Computed values

Formula; Space group; Case; Method; Result
indium aluminum nitride InAlN2; P3m1; -; r2SCAN; "lattice constant a 3.314 Å; lattice constant c 16.33 Å"
Zr2CS MAX phase; P63/mmc; Se substituting for S, 1 in 8; r2SCAN; "lattice constant a 3.435 Å; lattice constant c 12.24 Å; mean distance from the doped site to its 6 nearest neighbours 2.739 Å; change in volume per atom 0.825 %"